Crystal, Symmetry, Case, Method, "μ_tot (per 2-atom cell, 0% tensile strain) [Bohr magnetons]", "μ_tot (per 2-atom cell, 1% tensile strain) [Bohr magnetons]", "μ_tot (per 2-atom cell, 2.5% tensile strain) [Bohr magnetons]", "μ_tot (per 2-atom cell, 5% tensile strain) [Bohr magnetons]", "μ_tot (per 2-atom cell, 7.5% tensile strain) [Bohr magnetons]", "μ_tot (per 2-atom cell, 10% tensile strain) [Bohr magnetons]"
Co, P63/mmc, "in tension along [10-10], other stresses relaxed", GGA-PBEsol, 3.14, 3.15, 3.16, 3.18, 3.2, 3.22